Calculated properties

Formula  Symmetry  Case  Theory  Density of states within about 0.4 eV of the Fermi level [states/eV per atom]
MgTi₂Rh₃  P4/mmm  neutral point defect Ti(Rh) (next to 4 Mg, 6 Rh and 4 Ti), 24-atom supercell  HSE06  0.494